monoclinic TaWSe4 (tantalum tungsten selenide) (space group C2/m, no. 12), atomically thin sheet, N = 3 layers by r2SCAN+rVV10 => theoretical VBM–CBM gap 0.00 eV
rhombohedral ZnSnN2 (zinc tin nitride) (space group R3m, no. 160), neutral missing Sn atom, 28-atom simulation cell, with respect to the elemental phases by DFT (PBEsol) => formation energy 5.57 eV
trigonal Pb2Sb3AsO12 (space group P312, no. 149) by DFT-LDA => harmonic average of the effective mass of holes over crystal directions 0.667 mₑ
monoclinic Ga2Al2SbAs3 (space group Pm, no. 6) by DFT-LDA => E_form -0.31 eV atom⁻¹
monoclinic Ga2Al3P3As2 (space group Cm, no. 8), (0 1 0) face, 7.8 Å thick by HSE06@PBE => theoretical VBM–CBM gap 1.93 eV
tetragonal KAuF4 (potassium gold fluoride) (space group I4/mcm, no. 140), neutral missing K atom, periodic cell with 24 atoms by DFT (PBE) => mean outward relaxation of the nearest neighbours around the defect 0.113 angstrom, largest displacement magnitude among host-lattice atoms 0.203 angstrom
trigonal K2PtSi2 (potassium platinum silicide) (space group P-3m1, no. 164), (11-20) face, 11.5 Å thick by PET-OMat-S (machine-learned potential) (remark: doubtful: the cells may differ in a second way, such as a distortion that only some of them made, so their differences needn't come from the stated change) => E_surf 0.16 J/m^2
triclinic SnGeCSi5 (space group P1, no. 1), neutral missing Si atom (site 4 of 5), periodic cell with 32 atoms by r2SCAN meta-GGA => density of electronic states g(E) within roughly 0.4 eV on either side of the Fermi level 0.154 states/eV per atom